Calculated properties

ZnAl₃ON₃ (space group P3m1) (temperature: 300, grain: 20, mass of: Al, mass: 69.7) was studied in Boltzmann equation in PET-MAD, on a structure that the potential relaxed and DFT didn't, with Al's mass set to 69.7, where its orientationally averaged lattice thermal conductivity κ_lat with boundary scattering in 20 nm grains and one element's mass modified (ML potential, BTE, T = 300 K) equals 13.19 W/mK.